Simulation summary

| Crystal | Symmetry | Method | Calculated full band gap of the gapped spin channel [eV] |
|---|---|---|---|
| CrCs2S6U2 | C2/m | r2SCAN+rVV10 | 3.21 |